[r2SCAN+rVV10 on rescaled r2SCAN geometries] moly disilicide (space group I4/mmm, no. 139), bound Cl–vacancy pair, with the vacancy on the Si site, (remark: not checked against measurements): log10 of the vacancies per host atom needed to trap half of the Cl (100 °C) = -95.8, log10 of the vacancies per host atom needed to trap half of the Cl (400 °C) = -53.0, log10 of the vacancies per host atom needed to trap half of the Cl (800 °C) = -33.1
[r2SCAN+rVV10 on rescaled r2SCAN geometries] Al1 N2 Ti1 (space group I4_1/amd, no. 141), bound Cl–vacancy pair, with the vacancy on the Al site, (remark: not checked against measurements; the small cell strains the interstitial, raising its energy; the lone vacancy reconstructs, with one Ti atom moved from its own site to a site of Al): log10 of the vacancies per host atom needed to trap half of the Cl (100 °C) = -23.2, log10 of the vacancies per host atom needed to trap half of the Cl (400 °C) = -12.7, log10 of the vacancies per host atom needed to trap half of the Cl (800 °C) = -7.8
[r2SCAN+rVV10 on rescaled r2SCAN geometries] Ti2N (space group P42/mnm), Cl trapped at a vacancy of N (remark: not checked against measurements; the lowest interstitial has a host atom off its site, which may take a high barrier to reach; in the undisturbed crystal it would dissolve less, bind to vacancies more strongly and perhaps move faster): log10 of the vacancies per host atom needed to trap half of the Cl (100 °C) = -25.5, log10 of the vacancies per host atom needed to trap half of the Cl (400 °C) = -13.9, log10 of the vacancies per host atom needed to trap half of the Cl (800 °C) = -8.5
[r²SCAN] vanadium aluminium carbide (space group P6_3/mmc, no. 194), bound Cl–vacancy pair, with the vacancy on the C site, (remark: not checked against measurements): log10 of the vacancies per host atom needed to trap half of the Cl (100 °C) = -28.8, log10 of the vacancies per host atom needed to trap half of the Cl (400 °C) = -16.1, log10 of the vacancies per host atom needed to trap half of the Cl (800 °C) = -10.2